Computed values

With DFT-r2SCAN, we obtain for rhenium on a lattice site (site 1 of 2) in ST12 germanium (1 in 48) (remark: doubtful) a substitution energy E_sub of 3.2 eV.

Calculations on orthorhombic Sr2Au [#58] with DFT-r2SCAN yield an electronic density of states near the Fermi level (within about 0.2 eV) of 0.590 states/eV per atom.

Calculations on neutral tin on the platinum site in monoclinic SnPtO4 [#10] (24-atom cell) with DD-RSH-CAM yield a computed maximum gap around the Fermi energy of 3.128 eV and a computed energy separation between the highest filled and lowest empty states of 3.128 eV.

With RS-DDH, we obtain for germanium on the phosphorus site (site 1 of 3) in rhombohedral AlB4P3As2 [#160] (1 in 12) a computed maximum gap around the Fermi energy of 0.584 eV and a computed energy separation between the highest filled and lowest empty states of 0.000 eV.

With DFT-r2SCAN, we obtain for Fe2Pt9Au [P4/mmm] a unit cell dimension a of 3.909 Å and a length of lattice vector c of 11.82 Å.

Calculations on a hexagonal MnIr3(11-20) slab [#187] (5.4 Å film) with DFT-r2SCAN yield a magnetization M of 0.9 μB per atom.

With HSE06+D3, we obtain for monoclinic Al2S2Se [#12] a mean interlayer distance of 5.004 Å.

With PET-OMat-S (machine-learned potential), we obtain for cubic Mg4Nb4FeRu3Ni4 [#215] a heat of formation of -0.1 eV per atom.

Calculations on a tetragonal MoCoNi2(100) slab [#139] (5.2 Å film) with DFT-PBEsol yield a work function of 4.7 eV.

With DFT-r2SCAN, we obtain for Zn substituting for Al (site 2 of 6) in Al6BAs7 [R3m] (1 in 24) (remark: doubtful: the moment doesn't fit the electron count, so bands are partly filled on this k-mesh) a total magnetic moment per cell of 0.532 Bohr magnetons and a maximum site-projected spin moment of 0.063 Bohr magnetons.

Calculations on hexagonal Nb2FeGa3 [#194] with DFT-r2SCAN (remark: doubtful: it includes the strain energy of another functional's geometry) yield a heat of formation of -0.3 eV per atom.

Calculations on orthorhombic MoSTe [#62] with HSE06+D3(BJ) yield a computed maximum gap around the Fermi energy of 1.297 eV and a computed energy separation between the highest filled and lowest empty states of 1.297 eV.